First-principles data

DFT (r2SCAN) run on orthorhombic Ca2MgPd2 (Immm, No. 71) finished: volume = 22.6 Å³/atom